Simulation summary

19H-SiC in P3m1, trigonal, -2.4% biaxial strain parallel to (0001) by DFT-PBE -> effective mass of electrons 0.40 m0 [measured: unstrained SiC (phase not stated): electron mass = 0.6 m_e]
ordered WS0.5Se0.5Te in P3m1, trigonal, external pressure of 1 GPa by rev-vdW-DF2 -> effective mass of electrons 0.47 m0
ZrOS in F-43m, cubic by DFT-PBE (remark: doubtful) -> effective mass of electrons 0.48 m0
Ga5AlN6 in R3, rhombohedral, (0001) in-plane biaxial strain of -2.4%, no out-of-plane cell relaxation by DFT (LDA) -> effective mass of electrons 0.22 m0
Cs2PbSnI6 in P4/m, tetragonal by mBJ -> effective mass of electrons 0.18 m0
tetragonal BaO2 by optB88-vdW -> effective mass of electrons 0.56 m0
ilmenite-type ZnSnO3, +3% biaxial strain parallel to (0001) by DFT (LDA) -> effective mass of electrons 0.15 m0
ordered Ge1.5Sn1.5N4 in R-3m, rhombohedral, -1% biaxial strain parallel to (11-20) by rSCAN -> effective mass of electrons 0.17 m0
K2TeBr6 in Fm-3m, cubic, external pressure of 2 GPa by DFT-PBEsol -> effective mass of electrons 0.30 m0
InGaAl2O6 in Cm by DFT-PBEsol -> effective mass of electrons 0.30 m0
TiSi3Ge4 in P-43m, cubic by DFT-PBE -> effective mass of electrons 0.45 m0
TaSbO5 in Pm by DFT-PBE -> effective mass of electrons 0.46 m0
ordered Hf0.75Zr0.25O2 in Pmm2, orthorhombic by DFT-PBE (remark: doubtful: the result may have an error that comes from the set-up or the analysis) -> effective mass of electrons 0.87 m0
Ca3Mn2O7 in Cmc2_1, orthorhombic by DFT (r2SCAN) -> effective mass of electrons 0.64 m0
ordered Cd1.5Mg0.5SnO4 in Pm, monoclinic, (100) in-plane biaxial strain of +2%, no out-of-plane cell relaxation by PW91 -> effective mass of electrons 0.16 m0
NaCuH2O2 in C2, monoclinic by PBE+D4 -> effective mass of electrons 1.06 m0